Calculated properties

amorphous InGaZnO4 generated with a cooling rate of 270 K/ps, O atom (bonded to 1 In, 1 Ga and 2 Zn; 3.67 Å from the defect) at an O vacancy (charge 0; the missing O was bonded to 2 In and 1 Ga; nearest metals Ga at 1.6 Å, In at 1.7 Å, In at 2.5 Å, In at 3.5 Å and In at 3.5 Å) by r2SCAN meta-GGA (remark: not checked against measurements; a learned potential made the glass; with the core hole its sign may differ) → initial-state O 1s binding-energy shift (relative to its element's mean in the defect-free film) 0.54 eV, initial-state O 1s binding-energy shift (relative to the same atom without the defect) -0.10 eV